Computed values

formula, space group, system, functional, result
Hf0.5Zr0.5O2, "P2_1/c, monoclinic", randomly substituted solid solution, r2SCAN, mean nearest-neighbor Zr–O bond distance 2.16 Å; mean nearest-neighbor Hf–O bond distance 2.15 Å
In0.938Co0.062Sb, F-43m, random alloy, r²SCAN+rVV10, mean nearest-neighbor In–Sb bond distance 2.82 Å; mean nearest-neighbor Co–Sb bond distance 2.57 Å
SrAl3In, "I4/mmm, tetragonal", randomly substituted solid solution, r2SCAN, average Al–Al nearest-neighbor distance 2.69 Å; mean nearest-neighbor Al–In bond distance 2.79 Å; average In–In nearest-neighbor distance 2.89 Å
MgTiCrO4, "P1, triclinic", randomly substituted solid solution, r²SCAN+U, mean nearest-neighbor Ti–O bond distance 2.06 Å; mean nearest-neighbor Cr–O bond distance 2.01 Å
Tb0.5Lu0.5VO4, "I4_1/amd, tetragonal", randomly substituted solid solution, r2SCAN, mean nearest-neighbor Lu–O bond distance 2.34 Å; mean nearest-neighbor Tb–O bond distance 2.37 Å
Nb3Te0.75Pb0.25, "Pm-3n, cubic", randomly substituted solid solution, r2SCAN, mean nearest-neighbor Nb–Te bond distance 2.95 Å; mean nearest-neighbor Nb–Pb bond distance 2.98 Å
Sc0.233Mg0.767S, Fm-3m, random alloy, r2SCAN, mean nearest-neighbor Sc–S bond distance 2.64 Å; mean nearest-neighbor Mg–S bond distance 2.60 Å
Fe3B0.5C0.5, "Pnma, orthorhombic", randomly substituted solid solution, r2SCAN, mean nearest-neighbor Fe–B bond distance 2.14 Å; mean nearest-neighbor Fe–C bond distance 2.11 Å
CuGa0.367Sc0.633O2, "R-3m, rhombohedral", randomly substituted solid solution, r2SCAN, mean nearest-neighbor Sc–O bond distance 2.11 Å; mean nearest-neighbor Ga–O bond distance 2.01 Å
La2SnZrO7, "Fd-3m, cubic", randomly substituted solid solution, r2SCAN, mean nearest-neighbor Sn–O bond distance 2.08 Å; mean nearest-neighbor Zr–O bond distance 2.11 Å
ZnSe0.111Te0.889, "F-43m, cubic", randomly substituted solid solution, r²SCAN+rVV10, mean nearest-neighbor Zn–Te bond distance 2.63 Å; mean nearest-neighbor Zn–Se bond distance 2.49 Å
Ga0.5V1.5O3, "C2/c, monoclinic", randomly substituted solid solution, r²SCAN+U, mean nearest-neighbor V–O bond distance 2.03 Å; mean nearest-neighbor Ga–O bond distance 2.01 Å